Formula, Space group, System, Theory, Remark, Result, experimental value
zinc oxide, P63mc, ε_biax = -0.5% in the (11-20) plane, Tersoff (force field), without LO-TO splitting, highest-frequency Γ mode without LO–TO splitting 679 cm-1, -
CsNa2TaS4, I-42m, -, GGA-PBEsol, -, electron effective mass 1.02 m_0, -
ordered Si0.25Ge0.75C, P-43m, -, GGA-PBEsol, -, V/N 11.5 Å^3/atom, -
Zr2AlN, C2/m, -, r²SCAN, -, unit-cell edge length a 5.610 Å; unit-cell parameter b 3.237 Å; unit cell dimension c 7.470 Å; ρ_calc 5.649 g/cm³; mean NN distance 2.447 Å; mean separation ⟨d⟩ between aluminum and its 12 closest neighbors 3.114 Å, -
SrSn2N2, R-3m, -, SevenNet-l3i5+D3(BJ) (machine-learned potential), doubtful: it relaxed to a cell whose proportions differ from the given one's by over 8%, isotropic shear modulus μ (Hill approximation) 18.16 GPa; E_VRH 50.27 GPa; second-order elastic constant C11 123.4 GPa; second-order elastic constant C12 51.66 GPa; second-order elastic constant C13 46.75 GPa; second-order elastic constant C33 111.8 GPa, -
phosphorus, P2/m, -, LDA (VWN), -, density of states N(E) averaged over approximately EF ± 0.2 eV 0.041 states/eV per atom, -
Sc4NbV3Si4, I-42m, -, MACE-MPA-0 (machine-learned potential), doubtful: the cell is unstable against strain in DFT, isotropic shear modulus μ (Hill approximation) 44.96 GPa; E_VRH 117.9 GPa; ν_VRH 0.311; polycrystalline longitudinal sound velocity 6.154 km/s; shear sound speed (polycrystalline) 3.220 km/s; elastic Debye temperature θD 415.7 K, -
HgTe, P3221, +1.2% shear strain between [11-20] and [0001], HSE, -, theoretical bandgap 1.30 eV, unstrained HgTe (F-43m): band gap 0.0 eV (300 K)
ScAuCo4, F-43m, -, SevenNet-l3i5 (machine-learned potential), without LO-TO splitting, highest-frequency Γ mode without LO–TO splitting 289 cm-1, -
LuRhPtAu, Pmmm, -, vdW-DF-cx, doubtful: it includes the strain energy of another functional's geometry, ΔEf -0.81 eV atom⁻¹, -
Al2B3As3Sb2, Imm2, under an applied pressure of 4 GPa, r²SCAN, -, largest Al–ligand distance in the first coordination shell 2.547 Å; relative change in volume ΔV/V0 -4.032 %, -
LuGaAl2S6, R3m, -, GGA-PBEsol, -, V/N 21.0 Å^3/atom, -
Ti3N, R-3c, -, r²SCAN, without LO-TO splitting, highest-frequency Γ mode without LO–TO splitting 583 cm-1, -
Mg2Si2P3Sb, C2, -, GGA-PBEsol, -, frequency of the lowest Γ-point optical mode (negative values denote imaginary frequencies) 84.55 cm-1, -
InGa5P3Sb3, P3m1, -1% biaxial strain in the (11-20) plane, r²SCAN, -, ΔE vs. the undeformed cell 2.194 meV per atom; average in-plane stress (tensile positive) -1.399 GPa, -
CsSrH2F, P4/mmm, -, GGA-PBEsol, -, V/N 21.8 Å^3/atom, -